Formula; Space group; Theory; Volume [A^3/atom]
Zn2TeSe; P-4m2; PET-MAD-S 1.6 (machine-learned potential); 26